Calculated properties

Calculations on an O atom (bonded to 2 Ga at 1.76 to 1.79 Å) in amorphous InGaZnO4 of low density (5.24 g/cm³) (defect-free, quenched sample 3) with r2SCAN (remark: such values missed their lab check; a learned potential made the glass) yield a nuclear quadrupole coupling constant C_Q of ¹⁷O of -5.42 MHz and an electric field gradient asymmetry parameter of 0.64.